First-principles data

- hexagonal MgYNi$_{2}$ in P6$_{3}$/mmc: DFT-PBEsol enthalpy of formation -0.28 eV/atom
- Ga4SnSb2Te in Fmm2, Fmm2 order: r2SCAN+SOC (remark: doubtful: it includes the strain energy of another functional's geometry) enthalpy of formation -0.19 eV/atom
- orthorhombic Pt$_{3}$Ni$_{4}$ in Immm, FM ordering: MS-B86bl (remark: doubtful: it includes the strain energy of another functional's geometry) enthalpy of formation -0.12 eV/atom
- ZrPtSSe3 in Pm: LAK (remark: doubtful: it includes the strain energy of another functional's geometry) enthalpy of formation -0.90 eV/atom
- trigonal Zr$_{3}$PtS$_{8}$ in P$\bar{3}$m1: vdW-DF2 enthalpy of formation -1.45 eV/atom
- monoclinic Rb$_{2}$LaYO$_{4}$ in P2/m: mBEEF enthalpy of formation -2.93 eV/atom
- MnCdGe2As4 in I-4: DFT-PBEsol enthalpy of formation 0.05 eV/atom
- orthorhombic Zn$_{3}$SeTe$_{2}$ in C222: DFT (LDA) enthalpy of formation -0.33 eV/atom